Q: What does DFT-r2SCAN give for diffusion of magnesium in bulk rhodium (remark: this method missed its lab check)?
A: The migration energy of the substitutional magnesium–rhodium vacancy complex is 1.85 eV.

Task: estimate the RPBE result for lateral Mg diffusion within the coincidence-lattice interface of Rh(111) on Ti-terminated TiN(111) (matched at 16:13 surface cells, rotated by 13.9°, TiN strained by -0.4% and -0.4%) (remark: the same calculation in r2SCAN missed its lab check; an idealized interface; metastable, as the host can rebuild around the defect).
Answer: migration energy of the Mg–vacancy pair on Rh sites along [-101] 1.66 eV and migration energy of the Mg–vacancy pair on Rh sites along [1-21] 1.66 eV